Computed values

* α-SnO [P4/nmm], Lu substituting for Sn, 1 in 16: r2SCAN+D3(BJ) lattice parameter a 3.782 angstrom, c lattice constant 4.685 angstrom, average distance from the dopant site to its 4 nearest neighbors 2.160 angstrom, volumetric strain based on volume per atom -2.715 %
* Hf3 N8 Sc5 [R-3m], S substituting for N (S_N) (next to 3 Hf and 3 Sc), 1/16 substitution: r2SCAN lattice parameter a 6.436 angstrom, c lattice constant 15.76 angstrom, average distance from the dopant site to its 6 nearest neighbors 2.407 angstrom, volumetric strain based on volume per atom 3.091 %
* Bi2 O6 S1 [C2/c]: HSE06 lattice parameter a 14.16 angstrom, lattice parameter b 4.287 angstrom, c lattice constant 8.214 angstrom, crystal density 7.588 g/cm³, mean nearest-neighbour distance 1.789 angstrom, conventional unit-cell parameter β 106.5 deg
* In3 Ni1 [P42/mnm], Cd substituting for In (Cd_In) (6-fold site), 1/24 substitution: r2SCAN lattice parameter a 6.824 angstrom, c lattice constant 7.213 angstrom, average distance from the dopant site to its 2 nearest neighbors 2.647 angstrom, volumetric strain based on volume per atom -0.562 %
* Au1 Pd8 Sn6 [R-3]: PBEsol lattice parameter a 7.761 angstrom, c lattice constant 16.34 angstrom, crystal density 10.29 g/cm³, mean nearest-neighbour distance 2.664 angstrom, min. internuclear distance 2.634 angstrom
* Ga3 La1 Mg4 [P4/mmm]: r2SCAN lattice parameter a 4.504 angstrom, c lattice constant 8.890 angstrom
* Bi1 Ge2 Sb3 Te8 [Cm], Pb substituting for Sb (Pb_Sb) (site 2 of 3), 1/9 substitution: r2SCAN+rVV10 lattice parameter a 7.403 angstrom, lattice parameter b 4.255 angstrom, average distance from the dopant site to its 6 nearest neighbors 3.166 angstrom, volumetric strain based on volume per atom -0.268 %
* Ag2 As1 O6 V1 [P-1], Pb substituting for Ag (Pb_Ag) (3-fold site), 1/8 substitution: PBEsol lattice parameter a 6.324 angstrom, lattice parameter b 6.470 angstrom, c lattice constant 7.180 angstrom, average distance from the dopant site to its 2 nearest neighbors 2.441 angstrom, volumetric strain based on volume per atom 0.156 %
* Au3 Pd1 Sr4 [Pmm2]: r2SCAN lattice parameter a 4.313 angstrom, lattice parameter b 4.664 angstrom, c lattice constant 11.54 angstrom, crystal density 7.495 g/cm³, mean nearest-neighbour distance 3.073 angstrom, average distance d_avg from Sr to the 7 nearest atoms 3.272 angstrom
* In5Ga2P4As3 [Cm]: r2SCAN lattice parameter a 18.07 angstrom, lattice parameter b 4.141 angstrom, c lattice constant 10.16 angstrom
* MgTiPtPd [F-43m]: r2SCAN lattice parameter a 6.292 angstrom
* CaRhZn [C2/m]: r2SCAN lattice parameter a 9.175 angstrom, lattice parameter b 5.254 angstrom, c lattice constant 5.670 angstrom